First-principles data

[PBEsol] tetragonal ordered Hf₀.₂₅Zr₀.₇₅N [P4/mmm, no. 123], biaxially strained by +2.4% in the (001) plane: DOS at EF = 0.325 states/eV per atom
[PBE] tetragonal ordered MgS₀.₅Se₀.₅ [P4̄m2, no. 115], biaxially strained by +1% in the (001) plane: average in-plane stress (σxx + σyy)/2 (tensile > 0) = 0.390 GPa
[GW (G₀W₀@PBE)] tetragonal ordered Sc₀.₅Al₀.₅N [P4/mmm, no. 123], -1% [100] uniaxial strain: calculated direct band gap = 1.655 eV
[SevenNet-0 (machine-learned potential)] tetragonal InNaS [P4/mmm, no. 123]: lowest zone-centre optic mode frequency (negative when imaginary) = -60.67 cm-1
[HSE06] orthorhombic ordered Zr₀.₇₅Ti₀.₂₅S₂ [Amm2, no. 38], at 4.5 GPa: calculated band gap Eg = 1.26 eV
[PBE+D3(BJ)] monoclinic TiMoTe₄ [P2₁/m, no. 11], biaxially strained by +3% in the (001) plane: volume per atom = 25.8 Å³/atom
[WC] fluorite-type Al₂Cu [Fm3̄m, no. 225], biaxially strained by +1% in the (111) plane: mean density of states in a window of roughly ±0.2 eV centred on EF = 0.284 states/eV per atom, Fermi velocity averaged over the Fermi surface = 11.26 10⁵ m/s
[MACE-MPA-0 (machine-learned potential)] trigonal HgMnS₂ [P3m1, no. 156] (remark: not the ground state): volume per atom = 24.7 Å³/atom